DFT results

Crystal, Symmetry, System, Method, Remark, Result
Li₁₆BeFe₈B₇O₃₂, "C2, monoclinic", -, HSE, the magnetic order is undecided, net magnetic moment μ 0.02 μB/atom
zircon scandium vanadate, -, Os_V defect, "r²SCAN, against HSE06's band edges", -, donor level below the CBM 0.90 eV; defect acceptor level above the valence band edge 3.40 eV; depth ΔE of the deepest defect level from the closer of E_c and E_v 1.86 eV; defect luminescence band maximum 1.43 eV; classical barrier for nonradiative carrier capture 0.59 eV
RbBiSe₂, "R3̄m, rhombohedral", -, HSE, -, calculated bandgap energy 1.71 eV
HgIn2Te, R-3m, (10-11) surface, r²SCAN+rVV10, -, surface energy per unit area 0.50 J/m^2
WSe₂ (tungsten diselenide), "P6₃/mmc, hexagonal", As_Se defect, a hydrogen-like model (on r²SCAN+rVV10's band mass), a hydrogen-like estimate, depth ΔE of the deepest defect level from the closer of E_c and E_v 0.09 eV; As acceptor level above the valence band maximum 0.09 eV
YInSe₃, "Cmc2₁, orthorhombic", -, HSE, -, calculated direct band gap 2.25 eV
NaNd3MnTi3O12, P1, -, HSE, 4f moments left out, largest atom-resolved magnetic moment 4.11 μB; saturation magnetic polarisation J_s 0.00 T; FM stabilisation energy against the most favourable competing order -4 meV per magnetic atom
Dy₃Ag₄Sn₄, "Immm, orthorhombic", -, r²SCAN, -, volume 23.0 Å^3/atom